Simulation summary

Compound & Symmetry & System & Method & Remark & Result & experimental value \\
\hline
AlGa₂P₃ & Cc, #9 & - & MS2 & doubtful: it includes the strain energy of another functional's geometry & formation energy from the elements -0.53 eV atom⁻¹ & - \\
Zr₄HfC₂N₃ & Cm, #8 & -1.6% (001) biaxial strain & PET-MAD-S 1.6 (machine-learned potential) & - & average volume per atom 12.1 Å3/atom & - \\
ReNaS₄ & I4₁/amd, #141 & - & PBE & - & average volume per atom 29.2 Å3/atom & - \\
NiSi₃P₄ & I4̄2m, #121 & at 6 GPa & PBE & - & computed band gap 0.31 eV & - \\
spinel TiCo₂O₄ & Fd3̄m, #227 & - & PBEsol & - & lowest ω_opt(Γ) (< 0 if imaginary) 89.41 cm⁻¹ & - \\
NiFe₃B₂ & Fmm2, #42 & - & PBE & - & total magnetic moment per atom 0.98 Bohr magnetons per atom & - \\
SnZrS₄ & P4̄m2, #115 & - & PET-MAD-S 1.6 (machine-learned potential) & - & average volume per atom 22.0 Å3/atom & - \\
NbLiO₃ & C2/m, #12 & - & HSE06@PBE & - & computed band gap 5.55 eV & NbLiO3 (R3c): band gap 4.0 eV (approximate) \\
CsF & F4̄3m, #216 & - & LDA & - & polycrystalline shear wave velocity 0.617 km/s; Debye temperature derived from elastic moduli 66.09 K & CsF (Fm-3m): Debye temperature 245 K \\
HfZr & Pm-3m & - & LDA & - & formation energy from the elements 0.09 eV atom⁻¹ & - \\
YNaAsBr & R3m, #160 & +2% (0001) biaxial strain & PET-OMAD-S (machine-learned potential) & - & strain energy 5.482 meV atom⁻¹; mean in-plane stress σ∥ (positive = tensile) 1.571 GPa & - \\
hexagonal Eu₂O₃ & - & same cell size and shape as Pr₂O₃ & PBE & - & total magnetic moment per atom 2.40 Bohr magnetons per atom & - \\
NbHf₃N₄ & R3̄m, #166 & (0001)-plane biaxial strain: -3%, cell clamped out of plane & WC & - & computed band gap 0.00 eV & - \\
ordered MoS₁.₅Se₀.₅ & P3m1, #156 & shear strain of +3.6% between the [112̄0] and [0001] directions & HSE06@PBE & - & computed minimum direct band gap 1.962 eV & - \\
ordered Hf₀.₅Zr₀.₅S₂ & - & freestanding sheet, isotropic in-plane strain of +1.5% & r2SCAN & - & electron affinity χ 5.12 eV & - \\
zinc-blende AlP & F4̄3m, #216 & - & PBE & without LO-TO splitting & top zone-centre optical mode 433 cm⁻¹ & zone-centre TO phonon 439.4 cm⁻¹ (zincblende, single crystal) \\